Computed values

crystal & space group & system & expt. & method & remark & m_e* [m_0] \\
\hline
BiSbS3 & - & sheet & - & GGA-PBE & - & 0.16 \\
Sn2LaNaO6 & No. 121 & - & - & r²SCAN & - & 0.33 \\
tantala & No. 65 & +1.6% uniaxial strain along [100], other dimensions held & - & r²SCAN & doubtful & 0.43 \\
Ga3In5Se6S2 & No. 156 & +1.6% uniaxial strain along [0001], other dimensions held & - & PBE+D3(BJ) & - & 0.11 \\
InScNP & P3m1 & - & - & GGA-PBE & - & 0.93 \\
Ti2SnBaO6 & No. 44 & - & - & GGA-PBE & - & 0.90 \\
NbNaO2S & No. 123 & - & - & r²SCAN & - & 0.29 \\
GaInScN3 & No. 156 & -1.6% biaxial strain in the (10-10) plane & - & SCAN & doubtful & 0.42 \\
cadmium pyrovanadate & No. 227 & - & - & TPSS & - & 0.70 \\
rock-salt silver(I) bromide & No. 225 & - & electron mass = 0.3 m_e (polaron mass, low magnetic field, approximate, cyclotron resonance) & GFN1-xTB (tight binding) & - & 0.60 \\
NaLi7O4 & P-43m & - & - & rSCAN & - & 0.64 \\
PTO & No. 221 & on the lattice of PbZrO3 & - & GGA-PBE & doubtful & 0.79 \\
SnC3Si & No. 160 & at 12 GPa & - & LDA & doubtful & 0.37 \\
SbBN2 & No. 164 & - & - & LDA & doubtful & 0.59 \\
titania & No. 180 & +1% biaxial strain in the (10-10) plane & unstrained TiO2 (anatase, I41/amd): electron mass = 1 m_e (approximate) & GGA-PBE & doubtful & 1.19 \\
TiMg4SiO8 & No. 156 & - & - & r²SCAN & doubtful & 8.23 \\
cesium peroxide & No. 71 & - & - & WC & - & 0.56 \\
CsLaNb2O7 & P4/mmm & +2% uniaxial strain along [100], other dimensions held & - & GGA-PBE & - & 0.52 \\
ordered AlSe0.75S0.25 & No. 156 & +3% biaxial strain in the (0001) plane & - & revPBE+D3(BJ) & - & 0.68 \\
ZnCd3Te2Se2 & No. 6 & - & - & GGA-PBEsol & - & 0.05 \\
magnesium metasilicate & No. 12 & +2.25% uniaxial strain along [010] & - & r²SCAN+D3(BJ)-ATM & - & 0.45 \\
KRbO & No. 129 & - & - & GGA-PBEsol & - & 0.40 \\
HfTi3O8 & C222 & +2.25% uniaxial strain along [100], other dimensions held & - & SCAN & - & 0.73 \\
sinoite (disilicon dinitride oxide) & - & -4.5% biaxial strain in the (010) plane, other dimensions held & - & GGA-PBEsol & - & 0.47 \\